Computed values

reaction Ir(C2H4)2(Cp)* → Ir(C2H4)2* + (Cp)* on Ir(111) precovered with 1.2 (Cp) per nm², 1.61 nm² cell | RPBE//rev-vdW-DF2 (remark: the clean surface's value is doubtful; DFT didn't follow the whole path; it binds differently on the clean surface) | ETS(covered) − ETS(clean), both relative to the gas phase: 0.96 eV
reaction Rh(cod)(Cp)* → Rh(cyclo[CH2CH2CHCHCH2CHCHCH])(Cp)* + H* on Rh(211) precovered with 7.9 NH per nm², 1.78 nm² cell, cod: 1,5-cyclooctadiene | rev-vdW-DF2 (remark: this method missed its lab check on clean surfaces' barriers; it binds differently on the clean surface) | ETS(covered) − ETS(clean), both relative to the gas phase: 2.96 eV